First-principles data

| Compound | Space group | Functional | Result |
|---|---|---|---|
| Sn3MgO4 | Amm2 | rVV10 | mean electron mass 0.34 m_e |
| NaPuCO5 | P63/mmc | LDA+U | largest spin moment on one atom 2.383 μB |